Q: What does CCSD(T)//ωB97X-D3(BJ) give for gaseous BH3(OH2) (name: aquatrihydridoboron) (remark: not checked against measurements)?
A: The vertical ionisation energy (VIE) is 11.27 eV and the IE_ad is 9.58 eV.

Q: What does B3LYP-D4/C-PCM give for the aqueous cleavage of the Si-As bond of SiH2(OH)-AsH2 (a cluster model of arsenic-doped silicon) by HF (associative pathway, 3 additional explicit waters, etchant concentration 1 mol/L) (remark: this method missed its lab check)?
A: The G(top) − G(bottom) at 25 °C for the two points that set the ωB97M-V barrier is 64.2 kJ mol⁻¹.

Task: estimate the RPBE//rev-vdW-DF2 result for I/ε-TaN(10-11) (atomic adlayer, N-terminated substrate) (1.12 nm² surface supercell) (remark: not checked against measurements).
Answer: E_f per adsorbate at 6.3 nm⁻² (average, referenced to I2(g)) -1.40 eV

Q: What does r2SCAN give for an O atom (bonded to 3 In and 1 Ga; 3.34 Å from the defect) at interstitial H (charge +1; as a hydroxyl; nearest metals Ga at 2.5 Å, Ga at 2.6 Å, In at 2.7 Å, In at 3.0 Å and In at 3.0 Å) in amorphous In-Ga oxide (In:Ga = 1:1) (remark: not checked against measurements; a learned potential made the glass; without the cell's charged background, about 0.2 eV higher per unit of positive charge; with the core hole its sign may differ)?
A: The O 1s XPS binding energy shift (initial-state approximation) referenced to the mean of all O sites in the defect-free film is 0.01 eV and the ΔE_B(O 1s, initial state) with respect to the same site in the defect-free cell is 0.01 eV.

Q: What does HSE06 give for substitutional Na on the Hf site (Na_Hf) in monoclinic HfO2 (P21/c, no. 14) (total magnetization (μB): 1 for q = -2, 0 for q = -3) (remark: one charge is never the lowest (negative U); such energies were too low in their lab check)?
A: The vertical emission energy for radiative electron capture at charge state -2 is 2.66 eV.

Task: estimate the PBEsol ΔSCF on r2SCAN+rVV10 geometries result for an N atom (bonded to 2 C and Hf) of intact adsorbed Hf(NMe2)4 on clean amorphous InGaZnO4 (surface coverage 0.86 nm⁻²) (remark: not checked against measurements; one small patch, and a learned potential made the glass; partly dissociated, with a bond stretched by over 18%).
Answer: N 1s core-electron binding energy shift (ΔCEBE) relative to N coordinated by 2 C and one Hf in the free TDMAH molecule 0.63 eV

Task: estimate the r2SCAN+rVV10 with HSE06 band edges result for substitutional F on the As site (F_As) in indium arsenide (InAs) (each chemical potential set to the energy per atom of the pure element) (remark: a lower state may be missing; not checked against measurements).
Answer: defect formation enthalpy with the Fermi energy at midgap -1.75 eV and lowest-formation-energy charge state at midgap 2 e

Task: estimate the transition-state theory on rev-vdW-DF2//r2SCAN+rVV10 result for the reaction Ru(tmm)(CO)3 → Ru(tmm)(CO)2* + CO* (Ru(tmm)(CO)3 = tricarbonyl(trimethylenemethane)ruthenium) at a full inhibitor layer of ethanol (bound by EtOH → C2H5O* + ½ H2; 4.7 per nm²) on clean (111) facet of Cu (1.48 nm² supercell, gas pressure 10 Pa) (remark: not checked against measurements; the inhibitors move aside, over an unknown barrier; the product can fall back, so it assumes a further step that takes 1 s; the top may be a constrained point on the way into the layer; with estimated vibrations).
Answer: log10(net TOF / s⁻¹) at 150 °C, without competing reactions -22.5, log10(net TOF / s⁻¹) at 250 °C, without competing reactions -20.8 and log10(net TOF / s⁻¹) at 350 °C, without competing reactions -19.5

Q: What does ωB97M(2)//PBE0-D3(BJ) give for the gas-phase reaction CI2 → CI + I?
A: The bond strength as the dissociation enthalpy at T = 298 K is 197.8 kJ mol⁻¹.

Task: estimate the PBEsol result for a rutile-type TiO2–GeO2 superlattice with (110) interfaces (repeating sequence of 2 then 2 cation planes, unstressed cell) (remark: not checked against measurements).
Answer: E_form from 0.5 rutile-type TiO2 + 0.5 rutile-type GeO2 21.9 meV per formula unit

Q: What does PBEsol give for polar orthorhombic (Pca21) ZrO2 with uncompensated vacancies on 4.69% of the O sites (stress-free, Zr32O61 cell, single domain, axis 1 the long one and 3 along the polarization as counted from fluorite) (remark: not checked against measurements)?
A: The piezoelectric tensor element e33 is -2.12 C/m2, the piezoelectric tensor element e31 is -1.28 C/m2, the piezoelectric tensor element e32 is -1.69 C/m2, the piezoelectric tensor element e15 is -0.22 C/m2 and the piezoelectric tensor element e24 is 0.74 C/m2.

Task: estimate the ωB97M-V/SMD//B3LYP-D4 result for the second transition state in the aqueous oxidation of the Ge-Ge bond of Ge(OH)3-GeH3 (a cluster model of germanium) by H2O2 (3 further explicit waters, etchant at 1 mol/L, multistep oxidation; at this point: Ge-O forms, Ge-Ge breaks and O-O breaks).
Answer: Ge-Ge Wiberg bond order (bond to the leaving group) 0.69, net atomic charge of the germanium centre from intrinsic atomic orbitals 1.40 e and IAO charge q(Ge) of the leaving atom 0.30 e

Q: What does PBEsol give for rutile-phase TiO2 doped substitutionally with 1 Al in place of Ti and interstitially with 1 H per 8 formula units (lowest-energy site configuration examined, film of (001) orientation biaxially strained to 0%, P1 space group, axes as in ideal rutile with b ≥ a) (remark: the same calculation in r2SCAN+rVV10 missed its lab check; r2SCAN+rVV10 missed a lab check of how strain shifts anatase's soft mode; undoped rutile TiO2 comes out much too soft)?
A: The frequency of the a-polarised soft phonon is 74 cm^-1, the soft phonon frequency for polarization along b is 98 cm^-1, the soft-mode frequency along the c axis is 94 cm^-1, the soft-mode fraction of the ionic dielectric constant along a is 0.11, the soft-mode fraction of the ionic dielectric constant along b is 0.32 and the ratio of the soft-mode dielectric strength to the ionic permittivity along c is 0.64.

Q: What does r2SCAN+rVV10 give for the reaction MoCp2H2 → C10H11Mo* + H* (by C-H scission; MoCp2H2 = bis(cyclopentadienyl)dihydridomolybdenum) on clean (110) facet of Mo (1.12 nm² surface unit cell)?
A: The d_TS(C–H) of the bond cleaved in the reaction is 1.51 Å and the lower bound on the imaginary frequency along the reaction coordinate at the transition state is 963 cm^-1.

Q: What does rev-vdW-DF2 give for the reaction AlH(iPr-amd)* → AlH* + iPr-amd* on Co(0001) (iPr-amd: N,N'-diisopropylacetamidinate) (remark: this method missed its lab check)?
A: The barrier height from the adsorbed reactant to the transition state is 0.46 eV.

Task: estimate the binary-encounter-Bethe (BEB) theory on Hartree-Fock orbitals with an ωB97M-V threshold result for gaseous ZnMe(hmds) (name: (bis(trimethylsilyl)amido)(methyl)zinc) (remark: not checked against measurements).
Answer: rate coefficient for ionization by electron impact (Maxwell–Boltzmann distribution, k_BT_e = 2 eV) 6.6e-16 m³/s, rate coefficient for ionization by electron impact (Maxwell–Boltzmann distribution, k_BT_e = 3 eV) 5.4e-15 m³/s, rate coefficient for ionization by electron impact (Maxwell–Boltzmann distribution, k_BT_e = 5 eV) 3.7e-14 m³/s and rate coefficient for ionization by electron impact (Maxwell–Boltzmann distribution, k_BT_e = 10 eV) 2.1e-13 m³/s

Task: estimate the CCSD(T)//ωB97X-D3(BJ) result for the gas-phase dissociative electron attachment e⁻ + RhMeF2 → RhMeF + F⁻ (remark: not checked against measurements).
Answer: minimum energy thermochemically required for the reaction at 0 K 0.79 eV

Task: estimate the ωB97X-D3(BJ) result for gaseous In(NH2)3⁻ (doublet, anion of: triamidoindium).
Answer: zero-point energy 1.984 eV

Q: What does r2SCAN give for substitutional Ba on the Ge site (Ba_Ge) in tetragonal ordered Ge0.25Si0.75 (P-4m2, no. 115) (atomically ordered alloy) (remark: may be far off, from a poor partition)?
A: The net atomic charge of Ba from Bader analysis, defect charge state 0 is 1.20 e and the net atomic charge of Ba from Bader analysis, defect charge state -1 is 1.21 e.

Q: What does B2GP-PLYP-D3(BJ)//ωB97X-D3(BJ) give for the gas-phase DEA reaction CHFClI + e⁻ → CFClI + H⁻ (remark: not checked against measurements)?
A: The minimum energy thermochemically required for the reaction at 0 K is 3.46 eV.

Q: What does LC-ωPBE-D3(BJ)/SMD//B3LYP-D4 give for aqueous hydrolysis of the silicon–nitrogen bond by H2O in silicon nitride modeled as the Si(NH2)(OH)2-NH2 cluster (3 additional explicit water molecules, pure water, associative mechanism) (remark: this method missed its lab check)?
A: The ΔG_RC relative to isolated reactants (T = 25 °C) is 7.2 kJ mol⁻¹, the ΔG‡(TS1) vs. separated reactants (Si–O formation, 25 °C) is 53.6 kJ mol⁻¹, the free-energy difference at 25 °C (first intermediate, an adduct, minus separated reactants) is 50.9 kJ mol⁻¹, the ΔG of TS2 vs. separated reactants (H transfer, 25 °C) is 54.9 kJ mol⁻¹, the Gibbs free energy change from the separated reactants to the second intermediate, an adduct, at 25 °C is 52.5 kJ mol⁻¹ and the relative Gibbs energy of intermediate 3 (adduct, 25 °C, separated reactants = 0) is -7.6 kJ mol⁻¹.

Task: estimate the DD-RSH-CAM result for a Pd interstitial (Pd_i) in aluminum nitride (AlN).
Answer: nearest-neighbor Pd-N distance (charge state +4) 2.04 Å, nearest-neighbor Pd-N distance (charge state +3) 2.12 Å, nearest-neighbor Pd-N distance (charge state +2) 2.09 Å, nearest-neighbor Pd-N distance (charge state +1) 2.12 Å, nearest-neighbor Pd-N distance (charge state 0) 2.04 Å and nearest-neighbor Pd-N distance (charge state -2) 2.01 Å

Task: estimate the PBE0-D3(BJ)//ωB97X-D3(BJ) result for the gas-phase electron-impact dissociative ionization ReBr2 + e⁻ → Br⁺ + ReBr + 2e⁻ (remark: not checked against measurements; a ground state's spin is unsure).
Answer: minimum energy thermochemically required for the reaction at 0 K 15.87 eV

Q: What does r2SCAN give for substitutional Ir on the In site (Ir_In) in indium phosphide (InP) (total magnetization (μB): 0 for q = +2, 1 for q = +1) (remark: such energies were too low in their lab check)?
A: The vertical emission energy for radiative electron capture at charge state +2 is 0.69 eV, the vertical electron photoionization energy of the defect in charge state +1 is 0.98 eV and the Franck-Condon photoionization energy for hole release from charge +2 is 0.34 eV.